1. NbRhGe (niobium rhodium germanide) (F-43m), at 300 K: DFT (r2SCAN) cubic anharmonic force as a percentage of the harmonic force at classical thermal displacements 12, percent of heat-carrying phonon scattering due to four-phonon processes 5, 100 × κ_C/(κ_P + κ_C) 0.00
2. Mn4GeSe8 (F-43m), at 300 K: DFT (r2SCAN) cubic anharmonic force as a percentage of the harmonic force at classical thermal displacements 23, percent of heat-carrying phonon scattering due to four-phonon processes 4, 100 × κ_C/(κ_P + κ_C) 11
3. Gd2Ti4O11 (gadolinium titanium oxide) (C2/c), at 300 K: DFT (r2SCAN) cubic anharmonic force as a percentage of the harmonic force at classical thermal displacements 14, percent of heat-carrying phonon scattering due to four-phonon processes 10, 100 × κ_C/(κ_P + κ_C) 22
4. SrCaZnAsP (Cmc2_1), at 600 K: DFT (r2SCAN) cubic anharmonic force as a percentage of the harmonic force at classical thermal displacements 25, percent of heat-carrying phonon scattering due to four-phonon processes 14, 100 × κ_C/(κ_P + κ_C) 17
5. Mg2SnSiN4 (I-42m), at 600 K: DFT (r2SCAN) cubic anharmonic force as a percentage of the harmonic force at classical thermal displacements 19, percent of heat-carrying phonon scattering due to four-phonon processes 4, 100 × κ_C/(κ_P + κ_C) 1
6. InGaAlSb3 (indium gallium aluminum antimonide) (Imm2), at 600 K: r2SCAN+rVV10 cubic anharmonic force as a percentage of the harmonic force at classical thermal displacements 25, percent of heat-carrying phonon scattering due to four-phonon processes 29, 100 × κ_C/(κ_P + κ_C) 1
7. ZnPtIrO6 (P-31c), at 600 K: DFT (r2SCAN) cubic anharmonic force as a percentage of the harmonic force at classical thermal displacements 20, percent of heat-carrying phonon scattering due to four-phonon processes 17, 100 × κ_C/(κ_P + κ_C) 14
8. MoAl12 intermetallic (Im-3), at 300 K: DFT (r2SCAN) cubic anharmonic force as a percentage of the harmonic force at classical thermal displacements 18, percent of heat-carrying phonon scattering due to four-phonon processes 7, 100 × κ_C/(κ_P + κ_C) 9